At the DFT-PBEsol level, the (110) facet of rubidium magnesium cadmium fluoride (Rb2MgCdF6) [Fm-3m] (11.9-Å-thick slab) shows an EA of 4.0 eV.

At the DFT-HSE06 level, the (101) facet of lithium yttrium sulfide (LiYS2) [I41/amd] (9.7-Å-thick slab) shows an EA of 3.1 eV.

At the DFT-r2SCAN level, Al2In3P3Sb2(11-20) surface [R3m] (6.3-Å-thick slab) shows an EA of 4.6 eV.

At the DFT-r2SCAN level, the (100) facet of magnesium mercury sulfide (MgHgS2) [Pna21] (3.5-Å-thick slab) shows an EA of 3.6 eV.

According to DFT-r2SCAN, the (010) surface of K3LaF6 [C2/m] (13.3 Å film) has an EA of 1.4 eV.

At the DFT-HSE06 level, a (110)-oriented film of hafnium oxide (HfO2) (film thickness ~11 Å) shows an EA of 1.4 eV.

At the sX-LDA level, the (11-20) facet of strontium gallium silicide (SrGa2Si2) [P-3m1] (8.4-Å-thick slab) (remark: doubtful: this k-mesh is coarse for a metal) shows an EA of 3.4 eV.

According to DFT-r2SCAN, Al4As3P(11-20) surface [P3m1] (7.9-Å-thick slab) has an EA of 3.7 eV.